{"compound": "SrMg2Ir2 intermetallic", "space_group": "I4/mmm", "method": "revTPSS", "remark": "doubtful: it includes the strain energy of another functional's geometry", "formation energy from the elements [eV/atom]": -0.09}
{"compound": "SrMg2As2 (strontium magnesium arsenide)", "space_group": "P-3m1", "method": "LDA", "remark": "doubtful: it includes the strain energy of another functional's geometry", "formation energy from the elements [eV/atom]": -0.99}
{"compound": "BaZnAl3", "space_group": "I-4m2", "method": "HSE06", "remark": "doubtful: it includes the strain energy of another functional's geometry", "formation energy from the elements [eV/atom]": -0.26}
{"compound": "Pd2Au2Ag3 intermetallic", "space_group": "C2/m", "method": "optB88-vdW", "remark": "doubtful: it includes the strain energy of another functional's geometry", "formation energy from the elements [eV/atom]": -0.08}
{"compound": "MgAl2SnAs4 (magnesium aluminum tin arsenide)", "space_group": "I-42m", "method": "r²SCAN", "formation energy from the elements [eV/atom]": -0.51}
{"compound": "Pd3Se4 (palladium selenide)", "space_group": "C2/m", "method": "r²SCAN+SOC", "remark": "doubtful: it includes the strain energy of another functional's geometry", "formation energy from the elements [eV/atom]": -0.32}
{"compound": "YInGaN3 (yttrium indium gallium nitride)", "space_group": "P21", "method": "PBEsol", "formation energy from the elements [eV/atom]": -0.70}
{"compound": "Ge2Si", "space_group": "C2", "method": "PBEsol", "formation energy from the elements [eV/atom]": 0.13}
{"compound": "BaSrNCl", "space_group": "R3m", "method": "optB88-vdW", "remark": "doubtful: it includes the strain energy of another functional's geometry", "formation energy from the elements [eV/atom]": -1.65}
{"compound": "Hf2PdNi3Al2", "space_group": "P3m1", "method": "r²SCAN", "formation energy from the elements [eV/atom]": -0.69}
{"compound": "Rb3BAs2", "space_group": "C2/c", "method": "PBEsol", "formation energy from the elements [eV/atom]": -0.31}
{"compound": "Sc2CoAl3 intermetallic", "space_group": "P63/mmc", "method": "r²SCAN", "formation energy from the elements [eV/atom]": -0.55}
{"compound": "Ag3AsSe4", "space_group": "Pmn21", "method": "HSE06", "formation energy from the elements [eV/atom]": -0.16}
{"compound": "Sr2PdGa3 intermetallic", "space_group": "P-6m2", "method": "PBEsol", "formation energy from the elements [eV/atom]": -0.56}
{"compound": "ordered Mg0.75Hg0.25Se", "space_group": "P-43m", "method": "r²SCAN", "formation energy from the elements [eV/atom]": -1.16}
{"compound": "Au3Ge", "space_group": "P63/mmc", "method": "PET-MAD-S 1.6 (machine-learned potential)", "formation energy from the elements [eV/atom]": 0.16}